Within r2SCAN+SOC, Rh$_5$Pt$_2$(100) surface (space group I4/mmm) (5.4 Å thick film) (remark: doubtful: the cells may differ in a second way, such as a distortion that only some of them made, so their differences needn't come from the stated change) is found to have a workfunction of 5.11 eV.
Sc$_4$ZrNi$_5$(101) surface (space group P4/mmm) (9.2 Å thick film) was studied in HSE12s, where its workfunction equals 3.69 eV.